First-principles data

Al2Sc3N5(100) surface (C2/m, No. 12), d_slab = 17.6 Å by DFT-PBE -> electron affinity (EA) 2.9 eV
CdY4As4S(11-20) surface (R3m, No. 160), d_slab = 4.5 Å by DFT-PBE -> electron affinity (EA) 4.0 eV
Si2CN4 (Aea2), (100) surface, 13.8 Å film by DFT-PBEsol -> electron affinity (EA) 2.9 eV
half-Heusler SnAuY(110) surface, d_slab = 4.7 Å by DFT-HSE06 -> electron affinity (EA) 3.2 eV
BiSb3Se4Te2, sheet by DFT-PBEsol -> electron affinity (EA) 4.7 eV
Pd2Pt2TeSe3S4, sheet by RPBE (remark: doubtful) -> electron affinity (EA) 3.7 eV
Ga3AsSb2 (Imm2), (010) surface, 12.7 Å film by DFT-PBE -> electron affinity (EA) 4.2 eV
monoclinic KO3Cl(010) surface, d_slab = 5.6 Å by DFT-r2SCAN -> electron affinity (EA) 1.0 eV
silver(II) fluoride (AgF2) (P21/c, No. 14), sheet, 2-layer by PBE+D3(BJ) -> electron affinity (EA) 7.0 eV
In2AlP3 (Imm2), (010) surface, 12.2 Å film by DFT-PBEsol -> electron affinity (EA) 4.1 eV
ZrHfSe4 (P2/c, No. 13), sheet, 2-layer by rev-vdW-DF2 -> electron affinity (EA) 5.3 eV
LuY2LaO6(11-20) surface (P3m1, No. 156), d_slab = 5.5 Å by DFT-PBEsol -> electron affinity (EA) 1.4 eV
KRbCl2(110) surface (P4/mmm, No. 123), d_slab = 12.5 Å by PW91 -> electron affinity (EA) 1.1 eV
PbCdO2(010) surface (P21/m, No. 11), d_slab = 8.0 Å by HSE06@PBE -> electron affinity (EA) 2.9 eV
Na3As-type rubidium antimonide(0001) surface, d_slab = 5.6 Å by DFT-PBEsol -> electron affinity (EA) 1.7 eV; vs expt.: Rb3Sb (cubic): electron affinity = 1.2 eV (p-type photocathode)
Ga3As2Sb(11-20) surface (P3m1, No. 156), d_slab = 8.2 Å by DFT-HSE06 -> electron affinity (EA) 3.7 eV
GeSi2(100) surface (C2/m, No. 12), 11.7 Å slab, dangling bonds saturated with H by optB88-vdW -> electron affinity (EA) 3.7 eV
AlInP2(11-20) surface (P3m1, No. 156), d_slab = 18.0 Å by DFT-PBEsol -> electron affinity (EA) 4.0 eV
SnSiO4(110) surface (I41/amd, No. 141), d_slab = 11.6 Å by DFT-PBE -> electron affinity (EA) 6.1 eV
SiSn(100) surface (Ama2, No. 40), 8.4 Å slab, dangling bonds saturated with H by r2SCAN+rVV10 -> electron affinity (EA) 3.5 eV
monoclinic indium niobate(001) surface, d_slab = 7.8 Å by HSE06@PBE -> electron affinity (EA) 3.5 eV
Al4PAsSb2 (R3m), (11-20) surface, 10.5 Å film by DFT-HSE06 -> electron affinity (EA) 4.2 eV
cadmium oxide (CdO) (F-43m, No. 216), (110) facet, d_slab = 3.6 Å by DFT-r2SCAN -> electron affinity (EA) 4.6 eV
stishovite (silica) (P42/mnm, No. 136), (110) facet, d_slab = 12.0 Å by HSE06@PBE -> electron affinity (EA) 3.5 eV; vs expt.: SiO2 (amorphous): electron affinity = 0.9 eV (300 K, approximate)
gallium oxide (Ga2O3) (R-3, No. 148), (11-20) facet, d_slab = 7.6 Å by r2SCAN+D4 -> electron affinity (EA) 5.2 eV; vs expt.: Ga2O3 (C2/m): electron affinity = 4 eV (approximate)
rutile tin dioxide(100) surface (P42/mnm, No. 136), d_slab = 7.2 Å by PBE+D3(BJ) -> electron affinity (EA) 6.7 eV; vs expt.: SnO2 (P42/mnm): electron affinity = 5 eV
indium monosulfide (InS) (C2/m, No. 12), sheet, 2-layer by PBEsol+D3(BJ) -> electron affinity (EA) 4.0 eV
AlIn3As4(010) surface (Cm, No. 8), d_slab = 8.4 Å by revTPSS -> electron affinity (EA) 3.9 eV
LiBGeO4(100) surface (I-4, No. 82), d_slab = 6.8 Å by RPBE -> electron affinity (EA) 3.5 eV
GaInPAs(11-20) surface (R3m, No. 160), d_slab = 12.4 Å by PBE+D3(BJ) -> electron affinity (EA) 4.1 eV
Cd5S3Te2 (I-4m2), (100) surface, 6.6 Å film by DFT-PBE -> electron affinity (EA) 4.1 eV
SnGeSi4 (Imm2), (010) surface, 4.0 Å film, hydrogen-capped by HSE06@PBE -> electron affinity (EA) 2.9 eV